We ran r2SCAN+rVV10 on Li4 Pb1 Sb2 in R-3m, no. 166 and found that its energy of formation is -0.5 eV per atom.

When Sc2Co3Ga in R-3m is calculated with hybrid DFT (HSE06), the energy of formation is -0.1 eV per atom.